Task: estimate the r2SCAN result for Pt7InBi2P2 (I4/mmm).
Answer: plasma frequency ωp 4.38 eV, root-mean-square Fermi velocity 7.47 ×10⁵ m/s, ρ0 × λ 20.4 ×10⁻¹⁶ Ω m², minimum plasma frequency 2.31 eV, plasma frequency along the direction where it is highest 5.11 eV and electrical resistivity times electron mean free path (ρ·λ) for transport along the best axis 15.3 ×10⁻¹⁶ Ω m²

Task: estimate the r2SCAN result for CuPdRhS4 (Imma).
Answer: calculated E_gap 0.08 eV